Calculated properties

With a learned potential, we obtain for Si$_{0.58}$La$_{0.28}$Y$_{0.14}$O$_{0.971}$N$_{0.546}$ glass a density ρ of 4.342 g/cc, an atomic number density of 72.46 atoms/nm³ and an average cation coordination of 5.266.
Calculations on Si$_{15}$Se$_{85}$ glass with a learned potential yield a density ρ of 3.644 g/cc, an atomic number density of 30.76 atoms/nm³ and a MCN of 2.301.